DFT results

## phosphosilicate glass (PSG) with P:Si = 1:8 (Si32P4O74 model), reaction Si-O + H2O → Si-OH + H-O of one molecule with one Si-O bond, one bond selected for low product energy, r = 1.65 Å, CN(attacked Si) = 4 O, CN(leaving O) = 1 P + 1 Si, angle at the leaving atom 130°
transition-state theory on r2SCAN+rVV10 results
remark: not checked against measurements; the glass is a bond-switching model; rough, as the saddle's unstable mode wasn't resolved; no tunnelling or back reaction
log10 of the attempt frequency in s⁻¹ at 25 °C, including the zero-point energy factor: 13.4
log10 of the first-order rate constant in s⁻¹ at 400 °C for a molecule adjacent to the bond: 4.5
decadic logarithm of the rate in s⁻¹, normalised per bond, with the dissolved molecules in equilibrium with 1 bar of gas at 400 °C: -0.1
log10 of the attempt frequency in s⁻¹ at 400 °C, including the zero-point energy factor: 12.3
log10 of the first-order rate constant in s⁻¹ at 900 °C for a molecule adjacent to the bond: 7.5
decadic logarithm of the rate in s⁻¹, normalised per bond, with the dissolved molecules in equilibrium with 1 bar of gas at 900 °C: 1.9

## organosilicate glass (SiCOH) with two methyl groups to three Si (modelled as Si27C18O45H54), reaction Si-CH3 + HCl → Si-Cl + CH4 of one molecule with one Si-CH3 bond, at one 1.83 Å bond picked for a low transition state, with the attacked Si bonded to 3 O and 1 C, and the leaving C to 3 H and 1 Si at angles of 111°, 111° and 111° to the bond
transition-state theory on r2SCAN+rVV10 results
remark: not checked against measurements; the glass is a bond-switching model; no tunnelling or back reaction
log10 of the attempt frequency in s⁻¹ at 25 °C, including the zero-point energy factor: 11.8
log10 of the first-order rate constant in s⁻¹ at 400 °C for a molecule adjacent to the bond: 0.0
decadic logarithm of the rate in s⁻¹, normalised per bond, with the dissolved molecules in equilibrium with 1 bar of gas at 400 °C: -5.5
log10 of the attempt frequency in s⁻¹ at 400 °C, including the zero-point energy factor: 11.9
log10 of the first-order rate constant in s⁻¹ at 900 °C for a molecule adjacent to the bond: 5.0
decadic logarithm of the rate in s⁻¹, normalised per bond, with the dissolved molecules in equilibrium with 1 bar of gas at 900 °C: -0.9

## amorphous SiBCN with 8 at.% H (Si28B24N54C8H10 model), reaction Si-C + H2 → Si-H + H-C of one molecule with one Si-C bond, one typical bond, r = 1.96 Å, θ(Si–C–X) = 80°/108°/134°, nearest neighbors of attacked Si: 3 N and 1 C, of leaving C: 1 B and 3 Si
transition-state theory on r2SCAN+rVV10 results
remark: not checked against measurements; the glass is a bond-switching model; other bonds change too; no tunnelling or back reaction
log10 of the attempt frequency in s⁻¹ at 25 °C, including the zero-point energy factor: 13.7
log10 of the attempt frequency in s⁻¹ at 400 °C, including the zero-point energy factor: 13.4
log10 of the attempt frequency in s⁻¹ at 900 °C, including the zero-point energy factor: 13.2

## a-SiO2, reaction Si-O + CH3OH → Si-OCH3 + H-O of one molecule with one Si-O bond, single typical site: bond length 1.62 Å, Si under attack with 4 O neighbors, departing O with 2 Si neighbors and a bond angle of 142°
transition-state theory on r2SCAN+rVV10 results
remark: not checked against measurements; a learned potential made the glass; no tunnelling or back reaction
log10 of the attempt frequency in s⁻¹ at 25 °C, including the zero-point energy factor: 13.5
log10 of the first-order rate constant in s⁻¹ at 400 °C for a molecule adjacent to the bond: -1.3
decadic logarithm of the rate in s⁻¹, normalised per bond, with the dissolved molecules in equilibrium with 1 bar of gas at 400 °C: -5.6
log10 of the attempt frequency in s⁻¹ at 400 °C, including the zero-point energy factor: 12.5
log10 of the first-order rate constant in s⁻¹ at 900 °C for a molecule adjacent to the bond: 4.3
decadic logarithm of the rate in s⁻¹, normalised per bond, with the dissolved molecules in equilibrium with 1 bar of gas at 900 °C: -1.4

## Si52N56H16 supercell representing Si-rich amorphous SiN:H with 13 at% H, reaction Si-Si + HF → Si-F + H-Si of one molecule with one Si-Si bond, at one 2.56 Å bond picked for a low transition state, with the attacked Si bonded to 1 H, 2 N and 1 Si, and the leaving Si to 1 N and 3 Si at angles of 89°, 118° and 126° to the bond
transition-state theory on r2SCAN+rVV10 results
remark: not checked against measurements; the glass is a bond-switching model; other bonds change too; the highest of 4 saddles; a higher saddle may lie on the way; no tunnelling or back reaction
log10 of the attempt frequency in s⁻¹ at 25 °C, including the zero-point energy factor: 14.1
log10 of the first-order rate constant in s⁻¹ at 400 °C for a molecule adjacent to the bond: 5.9
decadic logarithm of the rate in s⁻¹, normalised per bond, with the dissolved molecules in equilibrium with 1 bar of gas at 400 °C: 4.4
log10 of the attempt frequency in s⁻¹ at 400 °C, including the zero-point energy factor: 13.0
log10 of the first-order rate constant in s⁻¹ at 900 °C for a molecule adjacent to the bond: 8.7
decadic logarithm of the rate in s⁻¹, normalised per bond, with the dissolved molecules in equilibrium with 1 bar of gas at 900 °C: 5.1

## BPSG (Si28B6P4O75 model, Si:B:P = 14:3:2), reaction Si-O + H2 → Si-H + H-O of one molecule with one Si-O bond, one site chosen for a low-lying TS, d(Si–O) = 1.6 Å, ∠Si–O–Si = 149°, 4 O on the attacked Si, 2 Si on the leaving O
transition-state theory on r2SCAN+rVV10 results
remark: not checked against measurements; the glass is a bond-switching model; other bonds change too; a higher saddle may lie on the way; no tunnelling or back reaction
log10 of the attempt frequency in s⁻¹ at 25 °C, including the zero-point energy factor: 11.4
log10 of the first-order rate constant in s⁻¹ at 400 °C for a molecule adjacent to the bond: 0.4
decadic logarithm of the rate in s⁻¹, normalised per bond, with the dissolved molecules in equilibrium with 1 bar of gas at 400 °C: -6.7
log10 of the attempt frequency in s⁻¹ at 400 °C, including the zero-point energy factor: 11.8
log10 of the first-order rate constant in s⁻¹ at 900 °C for a molecule adjacent to the bond: 5.3
decadic logarithm of the rate in s⁻¹, normalised per bond, with the dissolved molecules in equilibrium with 1 bar of gas at 900 °C: -1.1

## amorphous SiCN:H with a hydrogen content of 39 at.% (simulation cell Si36N22C28H54), reaction Si-CH3 + H2S → Si-SH + CH4 of one molecule with one Si-CH3 bond, one bond chosen for a low TS, 1.88 Å long, coordination 1 N + 3 C at the attacked Si and 3 H + 1 Si at the leaving C, angles to the bond at that C 106°, 112°, 116°
transition-state theory on r2SCAN+rVV10 results
remark: not checked against measurements; the glass is a bond-switching model; no tunnelling or back reaction
log10 of the attempt frequency in s⁻¹ at 900 °C, including the zero-point energy factor: 11.9

## a-Zn2SiO4, reaction Si-O + HF → Si-F + H-O of one molecule with one Si-O bond, single site picked for low TS energy, d(Si–O) = 1.6 Å, attacked Si coordination 4 O, leaving O coordination 1 Si + 1 Zn, ∠Si–O–Zn = 109°
transition-state theory on r2SCAN+rVV10 results
remark: not checked against measurements; a learned potential made the glass; other bonds change too; the molecule is no longer intact at the start; rough, as the saddle's unstable mode wasn't resolved; a higher saddle may lie on the way; no tunnelling or back reaction
log10 of the attempt frequency in s⁻¹ at 25 °C, including the zero-point energy factor: 12.5
log10 of the attempt frequency in s⁻¹ at 400 °C, including the zero-point energy factor: 12.8
log10 of the attempt frequency in s⁻¹ at 900 °C, including the zero-point energy factor: 13.0

## a-Na2Si2O5, reaction Si-O + H2O → Si-OH + H-O of one molecule with one Si-O bond, for cleavage of an individual 1.57 Å Si–O bond chosen for a low-lying transition state, target Si bearing 4 O, departing O shared by 1 Si and 3 Na at 92°, 100° and 147° to that bond
transition-state theory on r2SCAN+rVV10 results
remark: not checked against measurements; a learned potential made the glass; other bonds change too; includes the molecule's move from another atom, where it may react more easily; the attacked bond doesn't fully break; no tunnelling or back reaction
log10 of the attempt frequency in s⁻¹ at 25 °C, including the zero-point energy factor: 14.6
log10 of the attempt frequency in s⁻¹ at 400 °C, including the zero-point energy factor: 13.7
log10 of the attempt frequency in s⁻¹ at 900 °C, including the zero-point energy factor: 13.4

## amorphous Si2N2O, reaction Si-O + HBr → Si-Br + H-O of one molecule with one Si-O bond, at one 1.62 Å bond picked for a low transition state, with the attacked Si bonded to 2 O and 2 N, and the leaving O to 2 Si at an angle of 120° to the bond
transition-state theory on r2SCAN+rVV10 results
remark: not checked against measurements; a learned potential made the glass; rough, as the saddle's unstable mode wasn't resolved; the attacked bond doesn't fully break; a higher saddle may lie on the way; no tunnelling or back reaction
log10 of the attempt frequency in s⁻¹ at 25 °C, including the zero-point energy factor: 12.2
log10 of the first-order rate constant in s⁻¹ at 400 °C for a molecule adjacent to the bond: 9.2
decadic logarithm of the rate in s⁻¹, normalised per bond, with the dissolved molecules in equilibrium with 1 bar of gas at 400 °C: -2.3
log10 of the attempt frequency in s⁻¹ at 400 °C, including the zero-point energy factor: 12.2
log10 of the first-order rate constant in s⁻¹ at 900 °C for a molecule adjacent to the bond: 10.5
decadic logarithm of the rate in s⁻¹, normalised per bond, with the dissolved molecules in equilibrium with 1 bar of gas at 900 °C: 0.7

## amorphous SiO_x (x = 1.5) in a supercell of composition Si44O66, reaction Si-Si + HF → Si-F + H-Si of one molecule with one Si-Si bond, for a typical Si–Si bond of 2.32 Å, with 3 O and 1 Si neighbors on the attacked atom and 2 O and 2 Si on the leaving atom, whose other bonds make angles of 97°, 109° and 130° with this bond
transition-state theory on r2SCAN+rVV10 results
remark: not checked against measurements; the glass is a bond-switching model; other bonds change too; the highest of 2 saddles; leaves out any barrier to the bond's final parting; a higher saddle may lie on the way; no tunnelling or back reaction
log10 of the attempt frequency in s⁻¹ at 900 °C, including the zero-point energy factor: 14.0

## amorphous SiOCN with 11 at.% H (Si40O40N18C10H14 model), reaction Si-O + NH3 → Si-NH2 + H-O of one molecule with one Si-O bond, one bond selected for low TS and product energies, r = 1.65 Å, CN(attacked Si) = 2 O + 2 N, CN(leaving O) = 2 Si, angle at the leaving atom 134°
transition-state theory on r2SCAN+rVV10 results
remark: not checked against measurements; the glass is a bond-switching model; no tunnelling or back reaction
log10 of the attempt frequency in s⁻¹ at 25 °C, including the zero-point energy factor: 10.4
log10 of the first-order rate constant in s⁻¹ at 400 °C for a molecule adjacent to the bond: 3.4
decadic logarithm of the rate in s⁻¹, normalised per bond, with the dissolved molecules in equilibrium with 1 bar of gas at 400 °C: 2.0
log10 of the attempt frequency in s⁻¹ at 400 °C, including the zero-point energy factor: 10.2
log10 of the first-order rate constant in s⁻¹ at 900 °C for a molecule adjacent to the bond: 6.2
decadic logarithm of the rate in s⁻¹, normalised per bond, with the dissolved molecules in equilibrium with 1 bar of gas at 900 °C: 3.2